Calculations on outward diffusion of C at the Si-terminated C54-TiSi2(111) surface (axes a < b < c, 1.5 C atoms/nm², from its most stable site up to 2.15 Å deep to that on the surface) with RPBE + harmonic transition-state theory on rescaled rev-vdW-DF2 geometries and vibrations (remark: not checked against measurements; the clean surface is partly reconstructed; a host atom moved far off its site) yield a log10 of the rate constant in s⁻¹ (200 °C) of 6.7, a log10 of the rate constant in s⁻¹ (300 °C) of 7.8 and a log10 of the rate constant in s⁻¹ (400 °C) of 8.5.
Calculations on the gas-phase reaction SiH3CH2CHCH2 → CH3CHCH2 + SiH2 with transition-state theory on ωB97M(2)//PBE0-D3(BJ) with Lindemann falloff (remark: the same calculation in ωB97M-V missed its lab check on main-group rates) yield a log10 of the rate constant in s⁻¹ (300 °C, in 100 Pa of N2) of -13.3.